Formula & Symmetry & System & Functional & Result & observed \\
\hline
Mn3Si & Fm-3m & -0.5% uniaxial strain along [111] & rSCAN & computed energy band gap 0.00 eV & unstrained Mn3Si (Fm-3m): band gap 0 eV (metallic, no gap) \\
TlNaZn3O4 & Cm, monoclinic & - & MACE-MPA-0 (machine-learned potential) & compression modulus 68 GPa & - \\